First-principles data

crystal & space group & case & method & calculated widest gap near the Fermi level [eV] & calculated gap between filled and empty levels [eV] & measured \\
\hline
orthorhombic RbYCdN$_{2}$ & Pmm2 & Ga dopant on a Cd site (Ga$_{Cd}$), 1/6 substitution & rSCAN & 0.382 & 0.000 & - \\
layered hexagonal AlN & - & C dopant on a N site (C$_{N}$), 1/24 substitution & WC & 3.398 & 0.000 & undoped AlN (hexagonal): band gap 6.2 eV (300 K, direct) \\